amorphous HfO2 on amorphous Al2O3, O vacancy (charge -2; spin moment 2 μB; 5.1 Å into the amorphous HfO2 from the interface; nearest its centre are Hf at 1.9 Å, Hf at 2.2 Å and Hf at 2.2 Å) in a stack by PBEsol on HSE06 geometries (remark: atoms' shifts narrowly missed their lab check; one small model of the interface; includes a wider rearrangement of the stack) => defect-induced initial-state ΔEB(Hf 4f) for one atom at a distance of 1.9 Å from the defect center -0.82 eV, defect-induced initial-state Hf 4f binding-energy shift for one atom 2.2 Å from the defect center (lower-valued of 2 site types at that distance) -0.83 eV, change in Hf 4f binding energy on introducing the defect (initial-state model, single atom, higher in value of 2 kinds of site 2.2 Å from the defect centre) -0.50 eV, defect-induced initial-state ΔEB(Hf 4f) for one atom at a distance of 2.5 Å from the defect center -0.88 eV, defect-induced initial-state O 1s binding-energy shift averaged over 2 atoms 2.6 Å from the defect center -0.12 eV, defect-induced initial-state O 1s binding-energy shift for one atom 2.7 Å from the defect center (lower-valued of 2 site types at that distance) -0.08 eV